La2Pt3Si5 in Ibam | r2SCAN meta-GGA | reflectance at 450 nm 46 % | reflectance at 550 nm 47 % | reflectance at 633 nm 47 % | reflectance at 650 nm 47 %